{"formula": "Sn2MgO4", "sg": "No. 74", "case": "neutral point defect V_O (3-fold site), vs. pure elements, 28 atoms/cell", "xc": "DFT-LDA", "formation energy [eV]": 3.91}
{"formula": "BiSc3Se2Te4", "sg": "Pm", "xc": "SevenNet-0 (machine-learned potential)", "Voigt–Reuss–Hill shear modulus [GPa]": 5.81, "Young's modulus (Voigt–Reuss–Hill average) [GPa]": 14.24, "maximum phonon frequency at Γ (simulation cell) [cm-1]": 214.3}
{"formula": "Nb2VN3", "sg": "Pmn21", "case": "(100) surface, 8.7 Å film", "xc": "GGA-PBE", "surface energy [J/m2]": 2.81}
{"formula": "GaAl6BP8", "sg": "No. 216", "xc": "GGA-PBEsol", "bulk elastic modulus [GPa]": 91}